Calculated properties

compound  symmetry  system  theory  remark  result
melt-quenched amorphous InGaZnO4 (quench rate 270 K/ps)  -  O atom (bonded to 1 In and 2 Ga; 2.44 Å from the defect) at interstitial H (charge +1; as a hydroxyl; nearest metals Ga at 2.3 Å, Ga at 2.5 Å, In at 3.2 Å, Ga at 3.4 Å and In at 3.5 Å)  r2SCAN  not checked against measurements; a learned potential made the glass; includes a lasting rearrangement of the glass; without the cell's charged background, about 0.2 eV higher per unit of positive charge; with the core hole its sign may differ  initial-state oxygen 1s core-electron binding energy minus its mean value in the film without defects -0.47 eV; O 1s binding energy shift without final-state effects, relative to the same atom in the absence of the defect -0.10 eV
the gas-phase reaction WF3Cl3 → WF2Cl3 + F  -  -  a collision-limit estimate on ωB97M(2)//PBE0-D3(BJ)  not checked against measurements  common logarithm of an upper bound on the high-pressure-limit rate constant in s⁻¹ at 200 °C -25.9; common logarithm of an upper bound on the high-pressure-limit rate constant in s⁻¹ at 300 °C -18.4; common logarithm of an upper bound on the high-pressure-limit rate constant in s⁻¹ at 400 °C -13.0
wurtzite GaN  P63mc  F on N's site next to F on N's site, charge 0, atom: Ga with 1 F at 1.91 Å, 2 N at 1.95 Å and 1 Ga at 2.45 Å, 1.9 Å from the defect  r2SCAN ΔSCF  such values missed their lab check, which had only other elements  Ga 2p binding energy shift with respect to the pristine bulk -0.22 eV; Ga 2p initial-state CLS vs. defect-free bulk -0.01 eV; final-state term of the Ga 2p CLS (referenced to the defect-free bulk) -0.21 eV
amorphous ZrF4  -  reaction Zr(CH3)* + F* + CH4(g) → Zr(CH3)2* + HF(g) at a top Zr atom (originally bonded to 6 F), 1.39 nm² cell  rev-vdW-DF2//r2SCAN+rVV10  not checked against measurements; one site of one small amorphous model  reaction energy ΔE for taking up the ligand 2.37 eV